Computed values

a Si dangling bond (backed by two N and one O) with Al in place of the Si near the interface of SiO2 on Si3N4, 0.7 Å into the amorphous Si3N4 from interface 2; HISS (remark: one site in one model; shallow levels aren't counted; includes a wider rearrangement of the stack); equilibrium charge state for E_F = E_VBM of a-Si3N4: 0.00 e; equilibrium charge state at E_F = E_C in a-Si3N4: -1 e
interstitial H near the interface of amorphous Al2O3 on amorphous Si3N4, 0.5 Å into the amorphous Al2O3 from interface 2, bonded to 1 O at charge +1, bonded to 2 Al at charge -1; HSE06 (remark: one site in one model; shallow levels aren't counted; its depth differs with its charge); equilibrium charge state for E_F = E_VBM of a-Si3N4: 1 e; equilibrium charge state at E_F = E_C in a-Si3N4: -1 e